{"formula": "hexagonal Hf6ReGa2", "sg": "P-62m", "xc": "GGA-PBEsol", "formation energy [eV per atom]": -0.32}
{"formula": "VSnS4", "case": "2D form, -2% in-plane biaxial strain", "xc": "GGA-PBEsol", "mean distance to the nearest neighbour [Å]": 2.383, "height between the outermost atoms [Å]": 2.933, "shortest distance from V to its first shell of neighbours [Å]": 2.343, "longest distance from V to its first shell of neighbours [Å]": 2.368}
{"formula": "ZrSnSe3Te", "case": "sheet", "xc": "PET-OMAD-S (machine-learned potential)", "lowest optical phonon at the zone centre (negative if imaginary) [cm⁻¹]": 41.03}
{"formula": "triclinic Ba2LaRuO6", "sg": "P-1", "case": "+2% strain along [100], no Poisson relaxation", "xc": "SevenNet-0 (machine-learned potential)", "energy relative to the unstrained cell [meV/atom]": 2.577, "uniaxial stress, positive in tension [GPa]": 2.689}
{"formula": "orthorhombic PdNiGe2", "sg": "Pmn21", "case": "uniaxial strain ε = +4.5% along [001]", "xc": "MACE-MPA-0 (machine-learned potential)", "energy relative to the unstrained cell [meV/atom]": 7.342, "uniaxial stress, positive in tension [GPa]": 3.509}
{"formula": "tetragonal K2AuFeH6", "sg": "P4/mmm", "xc": "r²SCAN", "magnetic moment [μB per atom]": 0.27}
{"formula": "WMo2Re2S10", "case": "2D form, +1.2% in-plane biaxial strain", "xc": "PET-OMat-S (machine-learned potential)", "energy relative to the unstrained cell [meV/atom]": 3.920, "mean in-plane stress, positive in tension [N/m]": 1.744}
{"formula": "tetragonal Zn2TeSe", "sg": "P-4m2", "case": "(100) biaxial strain, ε = -0.5%", "xc": "RPBE", "energy relative to the unstrained cell [meV/atom]": 0.240, "mean in-plane stress, positive in tension [GPa]": -0.408}